## thorium tetrachloride (101) [I4_1/amd]/copper indium diselenide (110) [I-42d]
r2SCAN+rVV10 results
work of separation (WoS): 0.403 J/m2
shortest distance across the interface: 2.69 angstrom
interface dipole (ID): 0.437 eV

## manganese antimonide (10-10) [P6_3/mmc]/lanthanum oxide (110) [Ia-3]
r2SCAN+rVV10 results
remark: this method failed a lab check: work of separation
work of separation (WoS): 1.19 J/m2

## rhodium (110) [Fm-3m]/copper gallium sulfide (110) [I-42d]
r2SCAN+rVV10 results
remark: this method failed a lab check: work of separation
work of separation (WoS): 2.61 J/m2

## barium nickelate (10-10) [P6_3/mmc]/Ba2ZrO4 (110) [I4/mmm], coincidence cell 2
r2SCAN+rVV10 results
work of separation (WoS): 0.740 J/m2
shortest distance across the interface: 2.60 angstrom
interface dipole (ID): -1.24 eV

## strontium orthotitanate (001) [I4/mmm]/aluminum antimonide (100) [F-43m]
r2SCAN+rVV10 results
work of separation (WoS): 1.20 J/m2
shortest distance across the interface: 1.76 angstrom
interface dipole (ID): -3.39 eV

## Pm-3m ScRh3(100) on Pnma Nd2S3(100)
r2SCAN+rVV10 results
remark: this method failed a lab check: work of separation
work of separation (WoS): 2.38 J/m2

## I4/m Ga2Te5(101) on Pnma Ca3SiO(100)
r2SCAN+rVV10 results
work of separation (WoS): 1.37 J/m2
shortest distance across the interface: 2.35 angstrom
interface dipole (ID): 2.69 eV

## GST124 (0001) [R-3m]/KInTe2 (100) [I4/mcm]
r2SCAN+rVV10 results
work of separation (WoS): 0.218 J/m2
shortest distance across the interface: 3.68 angstrom
interface dipole (ID): 0.0126 eV